NiRu3Sc2 (R-3m, rhombohedral), neutral O in an interstitial position (O_i), 24-atom cell by DFT-r2SCAN -> density of states within about 0.4 eV of the Fermi level 0.793 states/eV per atom